Compound & Space group & Case & measured & Functional & Result \\
\hline
Zr₂SO₃ & Pmn2₁, orthorhombic & - & - & r²SCAN+D3(BJ)-ATM & volume 12.0 Å³ per atom \\
zinc-blende aluminum phosphide & F4̄3m, cubic & (1 1 0) surface, 5.8 Å film & bulk AlP (cubic, F-43m): band gap = 2.42 eV & HSE06@PBE & calculated band gap 1.07 eV \\
Al₂NiCo & P2₁, monoclinic & - & - & EAM (force field) & volume 11.7 Å³ per atom \\
CoScSi & Fmmm, orthorhombic & - & - & PBEsol & volume 14.2 Å³ per atom \\
zinc monoarsenide & Pbca, orthorhombic & (0 0 1) surface, 11.5 Å film & - & HSE06@PBE & EA 3.95 eV \\
NiCo₂Si₆ & P3̄m1, trigonal & As_Si (next to 4 Co), 1 in 24 & - & PBE & lattice parameter a 3.820 angstrom; lattice constant c 9.306 angstrom; average bond length at the dopant site (4 nearest neighbors) 2.352 angstrom; relative change in mean atomic volume 0.995 % \\
AlGaP2 & P-4m2 & - & - & MACE-MPA-0+D3(BJ) (machine-learned potential) & volume 20.2 Å³ per atom \\
θ-Al2O3 & C2/m & (100) surface, 22.9 Å film & Al2O3 (amorphous): electron affinity = 3 eV & PBEsol & EA 2.50 eV \\